Computed values

Q: What does DFT-r2SCAN give for an O atom (bonded to 2 Ga and 2 Zn; 3.91 Å from the defect) at an O vacancy holding one H (charge +1; as H on metal; the missing O was bonded to 2 Ga and 1 Zn; nearest metals Ga at 1.8 Å, Zn at 2.0 Å, Ga at 2.8 Å, Zn at 3.2 Å and In at 3.3 Å) in am-InGaZnO4 (remark: not checked against measurements; a learned potential made the glass; without the cell's charged background, about 0.2 eV higher per unit of positive charge; with the core hole its sign may differ)?
A: The initial-state chemical shift of the O 1s binding energy from its mean in the defect-free film is -0.38 eV and the initial-state O 1s core-level shift (CLS) from the same atom's binding energy in the pristine structure is -0.09 eV.

Task: estimate the DFT-r2SCAN result for an O atom (of a hydroxyl; neighbours Ga at 1.86 Å (which has 4 O), Ga at 1.96 Å (5 O); H at 0.994 Å; 0.99 Å from the defect) at interstitial H (charge +1; as a hydroxyl; nearest metals Ga at 2.4 Å, Ga at 2.5 Å, Ga at 2.6 Å, Ga at 2.7 Å and Ga at 3.2 Å) in am-Ga2O3 (remark: not checked against measurements; a learned potential made the glass; without the cell's charged background, about 0.2 eV higher per unit of positive charge; with the core hole its sign may differ).
Answer: initial-state chemical shift of the O 1s binding energy from its mean in the defect-free film 0.93 eV and initial-state O 1s core-level shift (CLS) from the same atom's binding energy in the pristine structure 0.96 eV

Task: estimate the DFT-r2SCAN result for an O atom (neighbours Zn at 1.96 Å (which has 4 O), Zn at 1.99 Å (4 O), In at 2.05 Å (5 O); 3.53 Å from the defect) at an O vacancy (charge 0; the missing O was bonded to 2 In and 1 Ga; nearest metals Ga at 1.5 Å, In at 1.8 Å, Zn at 3.2 Å, In at 3.3 Å and Zn at 3.4 Å) in amorphous In-Ga-Zn-O (In:Ga:Zn = 5:1:6) (remark: not checked against measurements; a learned potential made the glass; includes a lasting rearrangement of the glass; with the core hole its sign may differ).
Answer: initial-state chemical shift of the O 1s binding energy from its mean in the defect-free film -0.32 eV and initial-state O 1s core-level shift (CLS) from the same atom's binding energy in the pristine structure -0.61 eV

Task: estimate the DFT-r2SCAN result for an O atom (bonded to 2 In and 1 Ga; 3.74 Å from the defect) at interstitial H (charge -1; as H on metal; nearest metals In at 1.9 Å, In at 1.9 Å, Zn at 3.0 Å, Ga at 3.3 Å and In at 3.4 Å) in amorphous In-Ga-Zn-O (In:Ga:Zn = 2:2:1) (remark: not checked against measurements; a learned potential made the glass; usually not the lowest form at this charge; without the cell's charged background, about 0.2 eV higher per unit of positive charge; with the core hole its sign may differ).
Answer: initial-state chemical shift of the O 1s binding energy from its mean in the defect-free film -0.26 eV and initial-state O 1s core-level shift (CLS) from the same atom's binding energy in the pristine structure -0.05 eV

Task: estimate the DFT-r2SCAN result for an O atom (bonded to 4 In; 3.37 Å from the defect) at interstitial H (charge +1; as a hydroxyl; nearest metals In at 2.5 Å, In at 2.6 Å, In at 2.9 Å, In at 3.1 Å and In at 3.3 Å) in am-In2O3 (remark: not checked against measurements; a learned potential made the glass; the structure isn't a minimum in HSE06; without the cell's charged background, about 0.2 eV higher per unit of positive charge; with the core hole its sign may differ).
Answer: initial-state chemical shift of the O 1s binding energy from its mean in the defect-free film 0.28 eV and initial-state O 1s core-level shift (CLS) from the same atom's binding energy in the pristine structure 0.49 eV

Task: estimate the DFT-r2SCAN result for an O atom (bonded to 2 In and 2 Zn; 3.02 Å from the defect) at an O vacancy (charge 0; the missing O was bonded to 3 In and 1 Zn; nearest metals Zn at 1.5 Å, In at 2.0 Å, In at 2.4 Å, In at 2.7 Å and In at 3.4 Å) in amorphous In-Ga-Zn-O (In:Ga:Zn = 3:1:2) (remark: not checked against measurements; a learned potential made the glass; includes a lasting rearrangement of the glass; with the core hole its sign may differ).
Answer: initial-state chemical shift of the O 1s binding energy from its mean in the defect-free film 0.23 eV and initial-state O 1s core-level shift (CLS) from the same atom's binding energy in the pristine structure -0.23 eV

Task: estimate the DFT-r2SCAN result for an O atom (bonded to 1 In and 3 Zn; 3.94 Å from the defect) at interstitial H (charge -1; as a hydroxyl; nearest metals Zn at 2.5 Å, Zn at 2.5 Å, Zn at 2.6 Å, Zn at 2.6 Å and In at 2.7 Å) in amorphous In-Zn oxide (In:Zn = 1:2) (remark: not checked against measurements; a learned potential made the glass; it may ionize in a larger cell; metals trap two of the electrons, and in HSE06 such forms are almost never as stable as charge +1; without the cell's charged background, about 0.2 eV higher per unit of positive charge; with the core hole its sign may differ).
Answer: initial-state chemical shift of the O 1s binding energy from its mean in the defect-free film 0.18 eV and initial-state O 1s core-level shift (CLS) from the same atom's binding energy in the pristine structure -0.18 eV